Crystal	Symmetry	System	Method	Remark	Result
SnAlSc6	P4/mmm	Pb atom occupying a Sn lattice site (PbSn), 1 of 4 replaced	DFT-HSE06	doubtful: it includes the strain energy of another functional's geometry	substitutional energy 0.5 eV
Mn2TaB4	Immm	(010)-oriented surface, t_film = 7.8 Å	DFT-PBEsol	-	γ_surf 3.9 J/m2
Au2Ag7	P-31m	-	EAM (force field)	-	G_VRH 32.17 GPa; VRH Young's modulus 87.95 GPa; second-order elastic constant C11 167.8 GPa; second-order elastic constant C12 90.49 GPa; second-order elastic constant C13 75.64 GPa; second-order elastic constant C33 172.2 GPa
Ti2Co2NiSi4	P-3m1	(11-20) surface, 7.6 Å film	DFT-r2SCAN	-	⟨dNN⟩ 2.268 Å; slab thickness between the outermost nuclei 5.758 Å; shortest interatomic distance d_min 2.217 Å